Simulation summary

| compound | space group | method | shortest P-Rh distance [Å] | shortest Rh-Rh distance [Å] |
|---|---|---|---|---|
| dirhodium phosphide (Rh2P) | Fm-3m, cubic | rev-vdW-DF2 | 2.394 | 2.764 |